Calculated properties

[DFT (LDA)] Ti2TaMo3 in P4mm, tetragonal: DOS within ~0.2 eV of EF = 1.089 states/eV per atom